amorphous SiO2 film surface with an areal OH density of 4.1/nm², reaction pyrrole → NC4H4* + H* (by N-H scission, opening one of the surface's Si-O bonds), 1.45 nm² supercell, gas pressure 10 Pa | transition-state theory on HSE06-D3(BJ)//r2SCAN+rVV10 (remark: r2SCAN+rVV10 missed its lab check on sticking probabilities; one patch of a glass that a learned potential made; the adsorbed and transition states count from slightly different forms of the surface; the product can fall back, so it assumes a further step that takes 1 s; the slab has a lower form; with estimated vibrations) | log10 of the net rate per site in s⁻¹, ignoring competing reactions (150 °C) -15.5 | log10 of the net rate per site in s⁻¹, ignoring competing reactions (250 °C) -13.4 | log10 of the net rate per site in s⁻¹, ignoring competing reactions (350 °C) -13.4 | log10 of the net rate per site in s⁻¹, ignoring competing reactions (450 °C) -13.4
clean Co(0001) surface, reaction [C2H3O2]* + Ru(EtCp)2 → EtCp* + [C2H3O2]Ru(EtCp)* (Ru(EtCp)2 = bis(ethylcyclopentadienyl)ruthenium) at a full inhibitor layer of acetic acid (bound by AcOH → C2H3O2* + ½ H2; 6.8 per nm²), 1.47 nm² supercell, gas pressure 10 Pa | transition-state theory on optB88-vdW//r2SCAN+rVV10 (remark: not checked against measurements; a surface atom is drawn up, over an unknown barrier; from a constrained structure, not a true saddle; the final products' energy is unknown; with estimated vibrations) | log10 of the net rate per site in s⁻¹, ignoring competing reactions (150 °C) -64.2 | log10 of the net rate per site in s⁻¹, ignoring competing reactions (250 °C) -52.2 | log10 of the net rate per site in s⁻¹, ignoring competing reactions (350 °C) -44.0
clean Mo(110) surface, reaction Mo(PhEt)2 → Mo(PhEt)* + PhEt* (Mo(PhEt)2 = bis(ethylbenzene)molybdenum) at a full inhibitor layer of acetylacetone (enol) (bound by Hacac → C5H7O2* + ½ H2; 3.3 per nm²), 1.54 nm² supercell, gas pressure 10 Pa | transition-state theory on r2SCAN+rVV10 (remark: not checked against measurements; a structure isn't fully relaxed; from a constrained structure, not a true saddle; its electronic state is in doubt; the final products' energy is unknown; the inhibitors move aside, over an unknown barrier; with estimated vibrations) | log10 of the net rate per site in s⁻¹, ignoring competing reactions (150 °C) -96.8 | log10 of the net rate per site in s⁻¹, ignoring competing reactions (250 °C) -78.5 | log10 of the net rate per site in s⁻¹, ignoring competing reactions (350 °C) -66.0
hydroxylated (-111) surface of monoclinic ZrO2, with 4.5 bridging OH groups per nm², reaction [C5H13O2Si]* + HfCl4 → Cl* + [C5H13O2Si]HfCl3* at a full inhibitor layer of trimethoxy(propyl)silane (bound by Si(nPr)(OMe)3 + H* → SiC5H13O2* + CH4O; 2.3 per nm²), 1.33 nm² supercell, gas pressure 10 Pa | transition-state theory on optB88-vdW//r2SCAN+rVV10 (remark: not checked against measurements; from a constrained structure, not a true saddle; in the adsorbed product the ligand only bridges to the surface; other bonds change too; the constraint may raise the top; the product can fall back, so it assumes a further step that takes 1 s; with estimated vibrations) | log10 of the net rate per site in s⁻¹, ignoring competing reactions (150 °C) -11.1 | log10 of the net rate per site in s⁻¹, ignoring competing reactions (250 °C) -11.0 | log10 of the net rate per site in s⁻¹, ignoring competing reactions (350 °C) -11.5
Si(100)-(2×1), with one Cl on each dimer atom, reaction PH3 → PH2* + H* (opening one of the surface's Si-Si bonds), 1.18 nm² cell, gas at 10 Pa | transition-state theory on rev-vdW-DF2//r2SCAN+rVV10 (remark: this method missed its lab check on sticking probabilities; the product can fall back, so it assumes a further step that takes 1 s; with estimated vibrations) | log10 of the net rate per site in s⁻¹, ignoring competing reactions (150 °C) -18.8 | log10 of the net rate per site in s⁻¹, ignoring competing reactions (250 °C) -17.5 | log10 of the net rate per site in s⁻¹, ignoring competing reactions (350 °C) -16.8 | log10 of the net rate per site in s⁻¹, ignoring competing reactions (450 °C) -16.2
amorphous Si3N4 with 4.3×10¹⁴ cm⁻² NH2 and 4.3×10¹⁴ cm⁻² NH, reaction N-H* + WF6 → N-WF5* + HF at a full inhibitor layer of acetic acid (bound by AcOH + NH2* → C2H3O2* + NH3; 4.3 per nm²), less one molecule per cell,, 1.16 nm² supercell, gas pressure 10 Pa | transition-state theory on optB88-vdW//r2SCAN+rVV10 (remark: not checked against measurements; its edge-sharing tetrahedra may be unusually reactive; one patch of a glass that a learned potential made; the slab has a lower form; with estimated vibrations) | log10 of the net rate per site in s⁻¹, ignoring competing reactions (250 °C) -5.1 | log10 of the net rate per site in s⁻¹, ignoring competing reactions (400 °C) -4.0 | log10 of the net rate per site in s⁻¹, ignoring competing reactions (550 °C) -3.3
clean Ru(0001) surface, reaction Ru(tmm)(CO)3 → Ru(tmm)(CO)2* + CO* (Ru(tmm)(CO)3 = tricarbonyl(trimethylenemethane)ruthenium) at a full inhibitor layer of butylamine (bound by BuNH2 → C4H10N* + ½ H2; 2.5 per nm²), less one molecule per cell,, 1.57 nm² supercell, gas pressure 10 Pa | transition-state theory on optB88-vdW//r2SCAN+rVV10 (remark: not checked against measurements; the product can fall back, so it assumes a further step that takes 1 s; with estimated vibrations) | log10 of the net rate per site in s⁻¹, ignoring competing reactions (150 °C) 2.4 | log10 of the net rate per site in s⁻¹, ignoring competing reactions (250 °C) 1.9 | log10 of the net rate per site in s⁻¹, ignoring competing reactions (350 °C) 1.6
bare TiN(100), reaction PhSH → SH* + C6H5* (PhSH = benzenethiol), 1.16 nm² cell, gas at 10 Pa | transition-state theory on optB88-vdW//r2SCAN+rVV10 (remark: r2SCAN+rVV10 missed its lab check on sticking probabilities; the product can fall back, so it assumes a further step that takes 1 s; with estimated vibrations) | log10 of the net rate per site in s⁻¹, ignoring competing reactions (150 °C) 2.0 | log10 of the net rate per site in s⁻¹, ignoring competing reactions (250 °C) -0.9 | log10 of the net rate per site in s⁻¹, ignoring competing reactions (350 °C) -2.9 | log10 of the net rate per site in s⁻¹, ignoring competing reactions (450 °C) -4.4
Cu2O(100) with 5.6 bridging OH per nm² (a model of copper's native oxide), carrying the product of O-H* + Ru(PhEt)(Et-chd) → O-Ru(PhEt)(Et-chd·H)*, reaction Ru(PhEt)(Et-chd·H)* + H2 → Ru(Et-chd·H)(H2)* + PhEt, 1.43 nm² supercell, gas pressure 10 Pa | transition-state theory on rev-vdW-DF2//r2SCAN+rVV10 (remark: not checked against measurements; a lower path may exist; from a constrained structure, not a true saddle; with estimated vibrations) | log10 of the net rate per site in s⁻¹, ignoring competing reactions (150 °C) -6.7 | log10 of the net rate per site in s⁻¹, ignoring competing reactions (250 °C) -4.7 | log10 of the net rate per site in s⁻¹, ignoring competing reactions (350 °C) -3.3 | log10 of the net rate per site in s⁻¹, ignoring competing reactions (450 °C) -2.3
a-WO3 with 4.1 OH/nm² (W native oxide model), reaction Ru(acac)2(CO)2 → Ru(acac)(CO)2* + acac* (Ru(acac)2(CO)2 = bis(acetylacetonato)dicarbonylruthenium), 1.46 nm² supercell, gas pressure 10 Pa | transition-state theory on optB88-vdW//r2SCAN+rVV10 (remark: r2SCAN+rVV10 missed its lab check on sticking probabilities; one patch of a glass that a learned potential made; the product can fall back, so it assumes a further step that takes 1 s; with estimated vibrations) | log10 of the net rate per site in s⁻¹, ignoring competing reactions (150 °C) -14.6 | log10 of the net rate per site in s⁻¹, ignoring competing reactions (250 °C) -13.5 | log10 of the net rate per site in s⁻¹, ignoring competing reactions (350 °C) -13.9 | log10 of the net rate per site in s⁻¹, ignoring competing reactions (450 °C) -14.2
amorphous HfO2 film surface with an areal OH density of 6.7/nm², reaction O-H* + SiMe2(nBu)(NMe2) → O-SiMe2(nBu)* + HNMe2 (SiMe2(nBu)(NMe2) = butyl(dimethylamino)dimethylsilane), 1.19 nm² supercell, gas pressure 10 Pa | transition-state theory on optB88-vdW//r2SCAN+rVV10 (remark: r2SCAN+rVV10 missed its lab check on sticking probabilities; crowded by its periodic images; one patch of a glass that a learned potential made) | log10 of the net rate per site in s⁻¹, ignoring competing reactions (150 °C) -0.8 | log10 of the net rate per site in s⁻¹, ignoring competing reactions (250 °C) -1.1 | log10 of the net rate per site in s⁻¹, ignoring competing reactions (350 °C) -1.7 | log10 of the net rate per site in s⁻¹, ignoring competing reactions (450 °C) -2.0
amorphous Al2O3 with 7.2 OH per nm², reaction Mo(C6H6)2 → Mo(C6H6)* + C6H6 at a full inhibitor layer of acetic acid (bound by AcOH + OH* → C2H3O2* + H2O; 5.4 per nm²), 1.11 nm² cell, gas at 10 Pa | transition-state theory on r2SCAN+rVV10 (remark: not checked against measurements; a structure isn't fully relaxed; from a constrained structure, not a true saddle; one patch of a glass that a learned potential made; the reference layer relaxed to a lower form; the separated products may be too high; the slab has a lower form; the true top may be higher; with estimated vibrations) | log10 of the net rate per site in s⁻¹, ignoring competing reactions (150 °C) -39.3 | log10 of the net rate per site in s⁻¹, ignoring competing reactions (250 °C) -31.6 | log10 of the net rate per site in s⁻¹, ignoring competing reactions (350 °C) -26.4